Ga2CoF9 (C2/m) by r2SCAN+U => elastic constant (C11) 175 GPa, elastic constant (C12) 62.1 GPa, elastic constant (C13) 88.4 GPa, elastic constant (C22) 191 GPa, elastic constant (C23) 93.0 GPa, elastic constant (C33) 151 GPa